At the r2SCAN+rVV10 level, a surface Ti atom (bonded to 5 O, and to O of the adsorbate; 0.7 Å below the adsorbate-free surface's top heavy atom) beside the adsorbed product of the step MoO2Cl2 → MoO2Cl* + Cl* on bare anatase TiO2(101) (coverage 0.86 per nm²) (remark: the product may have lower forms) shows a Ti-O bond length (min) of 1.81 Å, a longest Ti–O bond length of 2.08 Å and a length of the Ti-O bond to the adsorbed species of 2.13 Å.